According to DFT-PBEsol, the band of the wag of SiH2 bonded to two Si (one mode per cell) at the reacting site before the step Si2H5* → SiH* + SiH4(g) (at two bonded surface atoms (Si-Si2H5 and Si-H)) on otherwise hydrogen-covered silicon (110) face (1.3 nm² cell) (remark: not checked against measurements) has an IIR per cell (E ⊥ surface) of 59 km/mol.
According to DFT-PBEsol, the band of the O-H stretch of hydrogen-bonded OH bonded to Si (the higher in wavenumber of 2 such; one mode per cell) at the reacting site after the step O-H* + Hf(OMe)4 → O-Hf(OMe)3* + MeOH on α-cristobalite SiO2(101) surface with 4.9 single silanol groups per nm² (1.6 nm² cell) (remark: not checked against measurements; the product may have lower forms) has an IIR per cell (E ⊥ surface) of 300 km/mol.
At the rev-vdW-DF2 level, the band of the Ge-H stretch of GeH bonded to three Ge (one mode per cell) at the reacting site before the step AsH3(g) + H* → AsH2* + H2(g) (at a surface Ge atom) on H/Ge(111) (1.2 nm² cell) (remark: not checked against measurements) shows an IIR per cell (E ⊥ surface) of 24 km/mol.
At the DFT-PBEsol level, the band of the scissor of NH2 bonded to Si (3 modes per cell) at the reacting site after the step N-H* + SiMe3(NMe2) → N-SiMe2(NMe2)* + CH4 on (0001) surface of β-Si3N4 bearing 6.0 NH2 and 6.0 NH per square nanometer (1.5 nm² cell) (remark: not checked against measurements; the product may have lower forms; rough, from few k-points) shows an IR band intensity per simulation cell (sum over both field directions parallel to the surface) of 23 km/mol.
At the DFT-PBEsol level, the band of the O-H stretch of hydrogen-bonded OH bonded to two Al (the 3rd highest in wavenumber of 4 such; one mode per cell) at the reacting site before the step O-H* + O-MoF5* → (O)2MoF4* + HF (earlier: MoF6 binds at O-H and loses F as HF) on hydroxylated α-Al2O3(0001), with 15.3 bridging OH per nm² (1.4 nm² cell) (remark: not checked against measurements) shows an IIR per cell (E ⊥ surface) of 5.6 km/mol.
According to DFT-PBEsol, the band of the scissor of NH2 bonded to two Hf (4 modes per cell) on aminated monoclinic HfO2(001), with 3.8 bridging NH2 and 3.8 bridging OH per nm² (1.1 nm² cell) (remark: not checked against measurements; rough, from few k-points) has an IR band intensity per simulation cell (sum over both field directions parallel to the surface) of 7.6 km/mol.
At the DFT-PBEsol level, the band of the Mo-Cl stretch of Cl bonded to Mo (mixed with the motion of the slab's own bonds; one mode per cell) at the reacting site after the step MoO2Cl2 → MoO2Cl* + Cl* on bare AlN(10-10) (0.9 nm² cell) (remark: not checked against measurements; the product may have lower forms; less sure, as it couples to atoms that were held) shows an IIR per cell (E ⊥ surface) of 13 km/mol.